Computed values

HfO2:Sc (Pca2₁, 6.25% cation-site substitution, 1.56% of O sites vacant for charge balance), (001) film at -1% biaxial strain, one quasi-random Hf30Sc2O63 cell, uniform polarization reversal with oxygen crossing the cation planes, through Pbcm by DFT-LDA (remark: the same calculation in r2SCAN+rVV10 missed its lab check; real films switch at far lower fields) → intrinsic coercive field from the path's steepest slope (forward) 22.3 MV/cm, intrinsic coercive field from the path's steepest slope (backward) 23.1 MV/cm
polar orthorhombic (Pca21) ZrO2 with Ge on 3.12% of the cation sites and Ti on 3.12% of the cation sites, stress-free, one quasi-random Zr30GeTiO64 cell, uniform polarization reversal with oxygen crossing the cation planes, through Pbcm by GGA-PBEsol (remark: the same calculation in r2SCAN+rVV10 missed its lab check; real films switch at far lower fields) → intrinsic coercive field from the path's steepest slope (forward) 14.6 MV/cm, intrinsic coercive field from the path's steepest slope (backward) 14.6 MV/cm
ZrO2:Ti (Pca2₁, Ti on 12.5% of cation sites), (001) film at -2% biaxial strain, one quasi-random Zr28Ti4O64 cell, uniform polarization reversal through the tetragonal structure by GGA-PBEsol (remark: the same calculation in r2SCAN+rVV10 missed its lab check; real films switch at far lower fields) → intrinsic coercive field from the path's steepest slope (forward) 9.3 MV/cm, intrinsic coercive field from the path's steepest slope (backward) 14.3 MV/cm
HfO2:La (Pca2₁, 6.25% cation-site substitution, 1.56% of O sites vacant for charge balance), (111) film at -3% biaxial strain, one quasi-random Hf30La2O63 cell, uniform polarization reversal with the polar and spacer layers swapping roles by r²SCAN (remark: the same calculation in r2SCAN+rVV10 missed its lab check; real films switch at far lower fields) → intrinsic coercive field from the path's steepest slope (forward) 8.5 MV/cm, intrinsic coercive field from the path's steepest slope (backward) 6.6 MV/cm